rhombohedral Hf$_3$(BO$_3$)$_4$ (space group R$\bar{3}$)
functional: GGA-PBE
average volume per atom: 12.9 Å^3/atom

rhombohedral CsLuZn$_3$Se$_5$ (space group R3m)
functional: r2SCAN+rVV10
ΔH$_f$: -1.25 eV atom⁻¹